DFT results

cesium hexafluoroiodate(V) in R3̄, (112̄0)-oriented surface, thickness t = 4.1 Å / AM05 / calculated band-gap energy 3.8 eV
Ba2CaTeO6 in Fm-3m, (110) surface, 11.8 Å film / HSE06 / calculated band-gap energy 3.8 eV
Ga₂Rh₃V in P4/mmm / HSE12s / calculated band-gap energy 0.0 eV
ZnTaTiC in R3m / HSE06 / calculated band-gap energy 0.0 eV
AlCo₂ in Cmmm / PBEsol+DMFT / calculated band-gap energy 0.0 eV
ordered Ta₀.₅Nb₂.₅B₄ in C2 / HSE06 / calculated band-gap energy 0.0 eV
In₂ZnGeN₄ in Fmm2 / LDA / calculated band-gap energy 0.5 eV
TlCdSb, (010) film, about 10 Å thick, with Na for the outermost Tl / HISS+SOC / calculated band-gap energy 0.9 eV
Pd₃Np in P6₃/mmc / PBEsol / calculated band-gap energy 0.0 eV
(100)-oriented AlBP₂ surface in Pmn2₁, thickness t = 5.2 Å / HSE06 / calculated band-gap energy 1.3 eV
TaWCo4 in P63mc, (10-10) surface, 4.0 Å film / HSE06 / calculated band-gap energy 0.0 eV
(110)-oriented orthorhombic SnPd surface, thickness t = 5.0 Å / PBEsol / calculated band-gap energy 0.0 eV [observed: bulk SnPd (B31, Pnma): band gap = 0 eV (a metal, no gap)]